Simulation summary

| Compound | Case | Theory | Remark | Dopant or impurity segregation energy, bulk Cu substitutional site as zero (negative if trapped) [eV] |
|---|---|---|---|---|
| lithium at the Σ5 (310)[001] symmetric tilt grain boundary in fcc copper | solute on the most highly compressed Cu site, 0.81 nm² of boundary per solute atom | r²SCAN | this method missed its lab check | 0.06 |